SSeSnZn [No. 186] by GLLB-SC => electron effective mass m* 0.46 m_0
Bi2O7Sr2 [No. 74] by r2SCAN => electron effective mass m* 0.29 m_0
AgScSe2 [No. 164], +2.25% (10-10) biaxial strain by HSE06 => electron effective mass m* 0.52 m_0
AgFRaS [No. 129], uniaxially strained by +3% along [001] by PBEsol => electron effective mass m* 0.25 m_0
ZnWO4 [P2/c] by r2SCAN => electron effective mass m* 1.43 m_0
BiS3Sc [No. 161], +2% (0001) biaxial strain by r2SCAN (remark: doubtful) => electron effective mass m* 0.77 m_0
BGaN2 [No. 115], uniaxially strained by +1% along [110] by PBEsol (remark: doubtful: the result may have an error that comes from the set-up or the analysis) => electron effective mass m* 0.46 m_0
C14H10P4 [P-1] by r²SCAN+D4 => electron effective mass m* 1.09 m_0
ordered Hg0.5Zn0.5O [No. 166] by SCAN => electron effective mass m* 0.34 m_0
ordered PbSe0.8Te0.2 [No. 164] by PBEsol => electron effective mass m* 0.20 m_0
C7Cl9N [No. 43] by r²SCAN+D4 (remark: doubtful) => electron effective mass m* 4.51 m_0
AsRbS3 [No. 71] by mBJ => electron effective mass m* 1.50 m_0